Computed values

r²SCAN predicts that Gd4CCl5 in No. 12 has an incompressibility of 37 GPa. r²SCAN gives Mg3ZnSe4 in No. 215 an incompressibility of 53 GPa. r²SCAN predicts that weberite lead pyroantimonate in No. 46 has an incompressibility of 127 GPa. r²SCAN predicts that Pd6CuSb in No. 225 has an incompressibility of 171 GPa. r²SCAN predicts that LaNiGa in No. 14 has an incompressibility of 65 GPa. r²SCAN predicts that Li5Bi in No. 166 has an incompressibility of 21 GPa. r²SCAN predicts that YRhSi2 in Cmcm has an incompressibility of 133 GPa. r²SCAN gives W2MnB2 in No. 127 an incompressibility of 313 GPa.